Hf2PtSSe5 in P3m1; r²SCAN+rVV10; calculated density 7.635 g/cc; mean nearest-neighbour distance 2.587 angstrom; length of lattice vector a 3.713 angstrom; lattice constant c 17.83 angstrom; mean bond length between the Pt site and its 6 nearest neighbours 2.511 angstrom
AgAlSnS4 in I-4; HISS; theoretical band gap 3.43 eV
trigonal Zn3HgSTe3 in P3m1, biaxial ε∥ = +0.8%, (10-10) plane; Stillinger-Weber (force field); lowest q = 0 optical phonon frequency ν_opt (minus sign if imaginary) 35.99 cm⁻¹
hexagonal Ga3Cu2Sr in P6/mmm; r2SCAN meta-GGA; e-ph resistivity at 300 K (I ∥ ab) 13.05 μΩ-cm; phonon contribution to the c-axis resistivity at 300 K 9.943 μΩ-cm; λ 0.378; electron mean free path λ (300 K) 11.67 nm
rhombohedral MoWTaP3 in R3; GAM; ΔHf -0.44 eV atom⁻¹
rhombohedral GaSbAs2 in R-3m, keeping the GaAlAs2 lattice; DFT (PBEsol); resistivity ρ at 300 K 5.4 μΩ-cm
orthorhombic SnNi4Y in Cmmm; DFT-LDA; cell volume per atom 14.3 Å³ per atom
monoclinic Ga3In3SSe5 in Cm, biaxial ε∥ = +1%, (001) plane; SevenNet-0+D3(BJ) (machine-learned potential); strain energy 0.873 meV per atom; average in-plane stress (σxx + σyy)/2 (tensile > 0) 0.515 GPa